Simulation summary

According to PET-OMat-S (machine-learned potential), v$_\text{Ag}^{0}$ (next to 7 Ag, 1 Ga and 4 Sn) in Ag4 Ga1 Sn1 (C2/m) (24-atom host supercell, chemical potentials taken from the elemental phases) has an energy of formation of 0.37 eV. At the HSE06 level, S$_\text{Se}^{0}$ in Bi1 K1 S1 Se1 (R3m) (28-atom host supercell, chemical potentials taken from the elemental phases) shows an energy of formation of 0.04 eV. According to HSE06, v$_\text{Ca}^{0}$ in Ba1 Ca1 Ge1 S4 (P2$_{1}$/m) (56-atom host supercell, chemical potentials taken from the elemental phases) (remark: doubtful: it includes the strain energy of another functional's geometry) has an energy of formation of 7.83 eV. At the HSE06 level, Ni$_\text{i}^{0}$ in Ge1 Hf1 Ni1 (F$\bar{4}$3m) (24-atom host supercell, chemical potentials taken from the elemental phases) (remark: doubtful: it includes the strain energy of another functional's geometry) shows an energy of formation of 0.71 eV.